Calculated properties

Task: estimate the DFT-r2SCAN result for an InNaS2(10-14) slab in #166 (against: water).
Answer: semi-local DFT ionization potential (IP) 5.71 eV and electron affinity at the semilocal level 3.40 eV

Task: estimate the r²SCAN+rVV10 result for a Pa(OH)5·H2O(0 1 0) slab in #8 (remark: a learned potential puts a cut that couldn't be used 0.10 J/m² lower).
Answer: semi-local DFT ionization potential (IP) 6.90 eV and electron affinity at the semilocal level 3.35 eV

Task: estimate the r²SCAN+rVV10 result for a SrTeO3(0 0 1) slab in #14.
Answer: semi-local DFT ionization potential (IP) 5.40 eV and electron affinity at the semilocal level 1.35 eV

Task: estimate the r²SCAN+rVV10 result for a MgKAs(0 0 1) slab in #129.
Answer: semi-local DFT ionization potential (IP) 2.17 eV and electron affinity at the semilocal level 0.39 eV